Computed values

Task: estimate the r2SCAN result for HfNbSi4W2 [Pmm2].
Answer: calculated density 9.974 g/cc, ⟨d_NN⟩ 2.603 Å, unit cell dimension a 3.156 Å, unit-cell parameter b 8.012 Å, unit-cell edge length c 4.948 Å and mean distance d_avg of the 12 nearest atoms from the Hf site 2.870 Å

Q: What does r2SCAN give for As3HgMgPSn2 [P1]?
A: The calculated density is 5.461 g/cc, the ⟨d_NN⟩ is 2.570 Å, the unit cell dimension a is 6.044 Å, the unit-cell parameter b is 6.087 Å, the unit-cell edge length c is 7.309 Å and the average distance from As to its 4 nearest neighbors is 2.631 Å.